According to a search for surface states (r2SCAN), Lu3SbO7 (space group Cmcm) has a calculated in-gap extent of unoccupied surface states below the bulk CBM of 0.79 eV, a calculated extent of occupied surface states into the band gap of 0.17 eV and a calculated total extent of surface states into the band gap of 0.96 eV.
According to DFT (PBEsol), Ti8CN7 (space group Fm-3m) has a shear modulus of 206 GPa and a Young's modulus of elasticity of 502 GPa.
According to r2SCAN meta-GGA, BaVTeO6 (space group P-31c) has a shear modulus of 41 GPa and a Young's modulus of elasticity of 108 GPa.
According to HSE06 hybrid DFT, Na4Al3Si3O12(OH) (space group R3c) has a calculated electronic band gap of 5.99 eV.